DFT results

Compound, Functional, Remark, Result
AlP (100) (F-43m) covered by KNiF3 (100) (Pm-3m), r2SCAN+rVV10, -, work of separation W_sep 1.50 J m-2; d_min (film–substrate) 1.77 Å; interface dipole -0.10 eV
MgAl2O4 (110) (Fd-3m) covered by FeCo (110) (Pm-3m), r2SCAN+rVV10, -, d_min (film–substrate) 1.85 Å; interface dipole 0.52 eV
GeO2 (110) (P4_2/mnm)/AlInN2 (010) (Pmc2_1) [wurtzite (10-10)] interface, r2SCAN+rVV10 with HSE06 band edges, -, valence band offset ΔE_v (positive if lower in AlInN2) -3.10 eV; conduction band offset ΔE_c (positive if lower in AlInN2) -1.87 eV
LuTa–Al2O3 interface, r2SCAN with HSE06 band edges, a learned potential made the glass; doubtful, p-SBH 4.803 eV
IrSi on InP(001), r2SCAN, -, interfacial energy 1.18 J m-2
TmMg (100) (Pm-3m)/K2S3 (010) (Cmc2_1), r2SCAN+rVV10 with HSE06 band edges, this method failed a lab check: a barrier's change between two metals on one substrate; 4f levels left out, n-SBH 1.18 eV; p-SBH 1.19 eV
Sb2S3 (100) (Pnma)/LaCrO3 (100) (Pnma) interface, r2SCAN+rVV10 with HSE06 band edges, -, valence band offset ΔE_v (positive if lower in LaCrO3) 0.71 eV; conduction band offset ΔE_c (positive if lower in LaCrO3) -1.91 eV
P42/mnm MoO2(100) on Pm-3m LaPd3(100), r2SCAN+rVV10, -, work of separation W_sep 1.59 J m-2; d_min (film–substrate) 2.25 Å; contact potential difference V_CPD 3.16 eV